Task: estimate the PW6B95-D3(BJ) on a saddle from the learned potential OrbMol-v2 result for the gas-phase oxidative addition Cu(hfac) + HI → CuH(hfac)I (hfac: hexafluoroacetylacetonate) (remark: not checked against measurements; DFT didn't confirm this saddle).
Answer: transition-state electronic energy relative to the separated reactants (triplet path) 196.8 kJ/mol